transition-state theory on ωB97M-V//r2SCAN+rVV10 run on a-SiO2 slab with 4.1 surface OH per nm², tricarbonyl(1,3-cyclohexadiene)ruthenium adsorbed on a full inhibitor layer of butylphosphonic acid (bound by BuPO3H2 + OH* → PC4H10O3* + H2O; 3.4 per nm²), lateral cell area 1.45 nm², under 10 Pa of gas (remark: not checked against measurements; one patch of a glass that a learned potential made; the slab has a lower form; with estimated vibrations) finished: log₁₀ of the equilibrium fractional surface coverage of the undissociated molecule at 250 °C, reactions excluded = -8.0
transition-state theory on ωB97M-V//r2SCAN+rVV10 run on a-Al2O3 slab with 7.2 surface OH per nm², trimethylaluminium adsorbed on a full inhibitor layer of aniline (bound by aniline + OH* → C6H6N* + H2O; 4.5 per nm²), less one molecule per cell,, lateral cell area 1.11 nm², under 10 Pa of gas (remark: not checked against measurements; one patch of a glass that a learned potential made; the slab has a lower form; with estimated vibrations) finished: log₁₀ of the equilibrium fractional surface coverage of the undissociated molecule at 250 °C, reactions excluded = -1.9
transition-state theory on optB88-vdW//r2SCAN+rVV10 run on bare copper(111), CF3COOH adsorbed, lateral cell area 0.88 nm², under 10 Pa of gas (remark: not checked against measurements) finished: log₁₀ of the equilibrium fractional surface coverage of the undissociated molecule at 250 °C, reactions excluded = -8.8
transition-state theory on optB88-vdW//r2SCAN+rVV10 run on bare tungsten(110), MoOCl4 adsorbed on a full inhibitor layer of ethanol (bound by EtOH → C2H5O* + ½ H2; 6.7 per nm²), less one molecule per cell,, lateral cell area 1.48 nm², under 10 Pa of gas (remark: not checked against measurements; the inhibitors move aside, over an unknown barrier; the reference layer relaxed to a lower form; with estimated vibrations) finished: log₁₀ of the equilibrium fractional surface coverage of the undissociated molecule at 400 °C, reactions excluded = 0.0
transition-state theory on optB88-vdW//r2SCAN+rVV10 run on a-TiO2 slab with 4.1 surface OH per nm², (cyclopentadienyl)trimethoxohafnium adsorbed, lateral cell area 1.46 nm², under 10 Pa of gas (remark: not checked against measurements; one patch of a glass that a learned potential made) finished: log₁₀ of the equilibrium fractional surface coverage of the undissociated molecule at 250 °C, reactions excluded = -0.2
transition-state theory on r2SCAN+rVV10 run on amorphous Si3N4 with 4.3 NH2 and 4.3 NH per nm², MoF6 adsorbed on a full inhibitor layer of acetic acid (bound by AcOH + NH2* → C2H3O2* + NH3; 4.3 per nm²), less one molecule per cell,, 1.16 nm² cell, gas at 10 Pa (remark: not checked against measurements; one patch of a glass that a learned potential made; the slab has a lower form; with estimated vibrations) finished: log₁₀ of the equilibrium fractional surface coverage of the undissociated molecule at 400 °C, reactions excluded = -6.5
transition-state theory on optB88-vdW//r2SCAN+rVV10 run on bare Ru(0001), HfCl4 adsorbed on a full inhibitor layer of trimethoxy(propyl)silane (bound by Si(nPr)(OMe)3 → SiC6H15O3* + ½ H2; 1.9 per nm²), less one molecule per cell,, 1.57 nm² cell, gas at 10 Pa (remark: not checked against measurements; with estimated vibrations) finished: log₁₀ of the equilibrium fractional surface coverage of the undissociated molecule at 250 °C, reactions excluded = 0.0
transition-state theory on r2SCAN+rVV10 run on TiN(111):NH (one NH in each N site of the next layer to grow), HfCl4 adsorbed, lateral cell area 0.93 nm², under 10 Pa of gas (remark: not checked against measurements) finished: log₁₀ of the equilibrium fractional surface coverage of the undissociated molecule at 250 °C, reactions excluded = -0.1
transition-state theory on HSE06-D3(BJ)//r2SCAN+rVV10 run on amorphous HfO2 with 6.7 OH per nm², MoO2Cl2 adsorbed on a full inhibitor layer of butylphosphonic acid (bound by BuPO3H2 + OH* → PC4H10O3* + H2O; 3.3 per nm²), 1.19 nm² cell, gas at 10 Pa (remark: not checked against measurements; one patch of a glass that a learned potential made; the reference layer relaxed to a lower form; with estimated vibrations) finished: log₁₀ of the equilibrium fractional surface coverage of the undissociated molecule at 400 °C, reactions excluded = -8.1
transition-state theory on r2SCAN+rVV10 run on bare molybdenum(110), MoCl5 adsorbed on a full inhibitor layer of acetylacetone (enol) (bound by Hacac → C5H7O2* + ½ H2; 3.3 per nm²), less one molecule per cell,, lateral cell area 1.54 nm², under 10 Pa of gas (remark: not checked against measurements; with estimated vibrations) finished: log₁₀ of the equilibrium fractional surface coverage of the undissociated molecule at 400 °C, reactions excluded = 0.0
transition-state theory on r2SCAN+rVV10 run on hydroxylated (-111) surface of monoclinic ZrO2, with 4.5 bridging OH groups per nm², MoO2Cl2 adsorbed on a full inhibitor layer of acetic acid (bound by AcOH + OH* → C2H3O2* + H2O; 4.5 per nm²), lateral cell area 1.33 nm², under 10 Pa of gas (remark: not checked against measurements; with estimated vibrations) finished: log₁₀ of the equilibrium fractional surface coverage of the undissociated molecule at 400 °C, reactions excluded = -0.8